AgAl4CoNi2 in #123 / r²SCAN / DOS near EF (about ±0.4 eV): 0.321 states/eV per atom / degree of spin polarisation around EF: -15.45 % / largest local magnetic moment (spin contribution): 1.093 Bohr magnetons
AsC2Ti3 in #194, Vac_{C}⁰ center, 48-site supercell, all Δμ = 0 relative to the elemental phases / r²SCAN / energy of formation: 2.36 eV
CoCs3H6 in #225 / GGA-PBEsol / frequency of the lowest Γ-point optical mode (negative values denote imaginary frequencies): 64.35 cm-1 / one-third of the trace of the high-frequency dielectric tensor: 4.270 / orientationally averaged refractive index in the long-wavelength limit: 2.067 / birefringence Δn (ne − no): 0.000
copper germanium telluride (Cu2GeTe3) in #36 / GGA-PBEsol / calculated band-gap energy: 0.00 eV